Computed values

- Ba$_{5}$Sb$_{3}$H [I4/mcm, #140]: diffusion Monte Carlo on cohesion (with LDA's fixed nodes, against r²SCAN) ΔE$_{coh}$ (DMC − DFT) -0.14 eV atom⁻¹
- Rb$_{2}$Te$_{2}$ [P$\bar{6}$2m, #189]: diffusion Monte Carlo on cohesion (with LDA's fixed nodes, against r²SCAN+rVV10) ΔE$_{coh}$ (DMC − DFT) -0.01 eV atom⁻¹
- scandium(III) oxide [R$\bar{3}$c, #167]: diffusion Monte Carlo on cohesion (with LDA's fixed nodes, against r²SCAN) ΔE$_{coh}$ (DMC − DFT) -0.10 eV atom⁻¹
- K2NaAlAs2 [Ibam]: diffusion Monte Carlo on cohesion (with LDA's fixed nodes, against r²SCAN) ΔE$_{coh}$ (DMC − DFT) 0.01 eV atom⁻¹
- AlSb [F-43m]: diffusion Monte Carlo on cohesion (with LDA's fixed nodes, against r²SCAN+rVV10) ΔE$_{coh}$ (DMC − DFT) -0.17 eV atom⁻¹
- chalcopyrite lithium aluminum ditelluride: diffusion Monte Carlo on cohesion (with LDA's fixed nodes, against r²SCAN) ΔE$_{coh}$ (DMC − DFT) 0.14 eV atom⁻¹
- KZrS$_{2}$F [Pnma, #62]: diffusion Monte Carlo on cohesion (with LDA's fixed nodes, against r²SCAN+rVV10) ΔE$_{coh}$ (DMC − DFT) -0.12 eV atom⁻¹
- YAlSe$_{3}$ [Ama2, #40]: diffusion Monte Carlo on cohesion (with LDA's fixed nodes, against r²SCAN+rVV10) ΔE$_{coh}$ (DMC − DFT) -0.09 eV atom⁻¹
- cubic antiperovskite K$_{3}$OBr: diffusion Monte Carlo on cohesion (with LDA's fixed nodes, against r²SCAN) ΔE$_{coh}$ (DMC − DFT) 0.00 eV atom⁻¹
- diamminemagnesium chloride [Imma, #74]: diffusion Monte Carlo on cohesion (with LDA's fixed nodes, against r²SCAN+rVV10) ΔE$_{coh}$ (DMC − DFT) -0.03 eV atom⁻¹
- Ba$_{3}$Si$_{6}$O$_{9}$N$_{4}$ [P3, #143]: diffusion Monte Carlo on cohesion (with LDA's fixed nodes, against r²SCAN) ΔE$_{coh}$ (DMC − DFT) 0.00 eV atom⁻¹
- As$_{2}$TeSe$_{2}$ [Pmn2$_{1}$, #31]: diffusion Monte Carlo on cohesion (with LDA's fixed nodes, against r²SCAN) ΔE$_{coh}$ (DMC − DFT) 0.02 eV atom⁻¹
- beta-Zr$_{2}$N$_{2}$S: diffusion Monte Carlo on cohesion (with LDA's fixed nodes, against r²SCAN+rVV10) ΔE$_{coh}$ (DMC − DFT) -0.04 eV atom⁻¹
- calcium thiocyanate [C2/c, #15]: diffusion Monte Carlo on cohesion (with LDA's fixed nodes, against r²SCAN) ΔE$_{coh}$ (DMC − DFT) -0.04 eV atom⁻¹
- calcium aluminum silicon nitride [Cc, #9]: diffusion Monte Carlo on cohesion (with LDA's fixed nodes, against r²SCAN) ΔE$_{coh}$ (DMC − DFT) -0.03 eV atom⁻¹
- table salt [P6$_{3}$/mmc, #194]: diffusion Monte Carlo on cohesion (with LDA's fixed nodes, against r²SCAN) ΔE$_{coh}$ (DMC − DFT) 0.07 eV atom⁻¹